First-principles data

[hybrid DFT (HSE06)] cubic Y2O3, complex formed by a nitrogen substitutional on oxygen and a nitrogen substitutional on oxygen (NO–NO), lowest formation energy configuration for each q (remark: the supercell may bias an open shell's anisotropy; not checked against measurements): lowest principal value of the defect elastic dipole, q = +3, Fermi energy at the valence-band maximum (expansion positive) = 7.1 eV, elastic dipole P_mid (intermediate eigenvalue, positive for outward expansion of the crystal), charge +3, EF = VBM = 12.4 eV, largest principal elastic dipole component, q = +3, Fermi level referenced to and set at the VBM (positive sign for lattice dilation) = 15.9 eV
[DFT (r2SCAN)] cubic Sc2O3, complex formed by an aluminum substitutional on scandium and a missing scandium atom (AlSc–VSc), lowest formation energy configuration for each q (remark: the supercell may bias an open shell's anisotropy; not checked against measurements): P_min (q = 0), lowest principal value of the elastic dipole tensor Pij (P > 0 for expansion) = -10.8 eV, second-largest principal component of the elastic dipole tensor for charge state 0 (positive if the defect expands the lattice) = -4.4 eV, elastic dipole tensor, max. principal value (q = 0, > 0 for expansion) = -1.6 eV
[hybrid DFT (HSE06)] monoclinic ZrO2, complex formed by a chlorine substitutional on oxygen and a lanthanum substitutional on zirconium (ClO–LaZr), lowest formation energy configuration for each q (remark: not checked against measurements): P_min (q = 0), lowest principal value of the elastic dipole tensor Pij (P > 0 for expansion) = 11.7 eV, second-largest principal component of the elastic dipole tensor for charge state 0 (positive if the defect expands the lattice) = 24.0 eV, elastic dipole tensor, max. principal value (q = 0, > 0 for expansion) = 39.3 eV
[DD-r2SCAN] sinoite (Si2N2O), complex formed by an aluminum substitutional on silicon and a nitrogen-on-oxygen antisite (AlSi–NO), lowest formation energy configuration for each q (remark: the pair may not be bound; not checked against measurements): lowest principal value of the defect elastic dipole, q = -2, Fermi energy at the valence-band maximum (expansion positive) = 5.8 eV, elastic dipole P_mid (intermediate eigenvalue, positive for outward expansion of the crystal), charge -2, EF = VBM = 10.3 eV, largest principal elastic dipole component, q = -2, Fermi level referenced to and set at the VBM (positive sign for lattice dilation) = 19.1 eV